1. CdSn<sub>3</sub>Te<sub>4</sub> (Pm-3m): HSE06 (remark: doubtful: it includes the strain energy of another functional's geometry) energy of mixing from SnTe and CdTe in the Fm-3m structure -4.161 meV/atom